{"formula": "ReInBa2O6", "sg": "Fm-3m", "xc": "r2SCAN meta-GGA", "mean atoms-in-molecules (AIM) charge on Ba [e]": 1.59, "mean atoms-in-molecules (AIM) charge on In [e]": 2.01, "mean atoms-in-molecules (AIM) charge on Re [e]": 2.53, "mean atoms-in-molecules (AIM) charge on O [e]": -1.29}
{"formula": "Ca7Sr5", "sg": "Pmm2", "xc": "r2SCAN meta-GGA", "mean atoms-in-molecules (AIM) charge on Sr [e]": 0.57, "mean atoms-in-molecules (AIM) charge on Ca [e]": -0.36}
{"formula": "NiCdF4", "sg": "Cmmm", "xc": "r²SCAN+U", "mean atoms-in-molecules (AIM) charge on Cd [e]": 1.52, "mean atoms-in-molecules (AIM) charge on Ni [e]": 1.51, "mean atoms-in-molecules (AIM) charge on F [e]": -0.76}
{"formula": "SnVTa", "sg": "Cmcm", "xc": "r2SCAN meta-GGA", "mean atoms-in-molecules (AIM) charge on Ta [e]": 0.15, "mean atoms-in-molecules (AIM) charge on V [e]": 0.58, "mean atoms-in-molecules (AIM) charge on Sn [e]": -0.73}
{"formula": "Co3Nb3C", "sg": "Fd-3m", "xc": "r2SCAN meta-GGA", "mean atoms-in-molecules (AIM) charge on Nb [e]": 1.16, "mean atoms-in-molecules (AIM) charge on Co [e]": -0.51, "mean atoms-in-molecules (AIM) charge on C [e]": -1.96}
{"formula": "Ga3Rh2Ca", "sg": "P6/mmm", "xc": "r2SCAN meta-GGA", "mean atoms-in-molecules (AIM) charge on Ca [e]": 1.41, "mean atoms-in-molecules (AIM) charge on Rh [e]": -0.94, "mean atoms-in-molecules (AIM) charge on Ga [e]": 0.15}
{"formula": "Y4Ni2C5", "sg": "Pmm2", "xc": "r2SCAN meta-GGA", "mean atoms-in-molecules (AIM) charge on Y [e]": 1.78, "mean atoms-in-molecules (AIM) charge on Ni [e]": -0.29, "mean atoms-in-molecules (AIM) charge on C [e]": -1.31}
{"formula": "antifluorite Li2S", "sg": "Fm-3m", "xc": "r2SCAN meta-GGA", "mean atoms-in-molecules (AIM) charge on Li [e]": 0.88, "mean atoms-in-molecules (AIM) charge on S [e]": -1.76}
{"formula": "Sc4AsTe3", "sg": "I4/mmm", "xc": "r2SCAN meta-GGA", "mean atoms-in-molecules (AIM) charge on Sc [e]": 1.55, "mean atoms-in-molecules (AIM) charge on As [e]": -1.90, "mean atoms-in-molecules (AIM) charge on Te [e]": -1.44}
{"formula": "Cr4FeMgO8", "sg": "Cm", "xc": "r²SCAN+U", "mean atoms-in-molecules (AIM) charge on Mg [e]": 1.75, "mean atoms-in-molecules (AIM) charge on Fe [e]": 1.44, "mean atoms-in-molecules (AIM) charge on Cr [e]": 1.85, "mean atoms-in-molecules (AIM) charge on O [e]": -1.33}
{"formula": "GaSrSbO", "sg": "P6_3mc", "xc": "r2SCAN meta-GGA", "mean atoms-in-molecules (AIM) charge on Sr [e]": 1.56, "mean atoms-in-molecules (AIM) charge on Ga [e]": 0.74, "mean atoms-in-molecules (AIM) charge on Sb [e]": -0.88, "mean atoms-in-molecules (AIM) charge on O [e]": -1.42}
{"formula": "Sr10Fe10O29", "sg": "Pmmm", "xc": "r²SCAN+U", "mean atoms-in-molecules (AIM) charge on Sr [e]": 1.63, "mean atoms-in-molecules (AIM) charge on Fe [e]": 1.93, "mean atoms-in-molecules (AIM) charge on O [e]": -1.23}
{"formula": "Ba2CuZnSn2", "sg": "P-6m2", "xc": "r2SCAN meta-GGA", "mean atoms-in-molecules (AIM) charge on Ba [e]": 1.28, "mean atoms-in-molecules (AIM) charge on Cu [e]": -0.46, "mean atoms-in-molecules (AIM) charge on Zn [e]": -0.23, "mean atoms-in-molecules (AIM) charge on Sn [e]": -0.93}
{"formula": "Mg2Ag2SeO6", "sg": "C2/m", "xc": "r2SCAN meta-GGA", "mean atoms-in-molecules (AIM) charge on Ag [e]": 0.60, "mean atoms-in-molecules (AIM) charge on Mg [e]": 1.76, "mean atoms-in-molecules (AIM) charge on Se [e]": 2.83, "mean atoms-in-molecules (AIM) charge on O [e]": -1.26}
{"formula": "Al3Zr2Mg", "sg": "R-3m", "xc": "r2SCAN meta-GGA", "mean atoms-in-molecules (AIM) charge on Mg [e]": 1.50, "mean atoms-in-molecules (AIM) charge on Zr [e]": 0.82, "mean atoms-in-molecules (AIM) charge on Al [e]": -1.04}
{"formula": "CuPd2Zr", "sg": "Pmmn", "xc": "r2SCAN meta-GGA", "mean atoms-in-molecules (AIM) charge on Zr [e]": 1.75, "mean atoms-in-molecules (AIM) charge on Pd [e]": -0.77, "mean atoms-in-molecules (AIM) charge on Cu [e]": -0.20}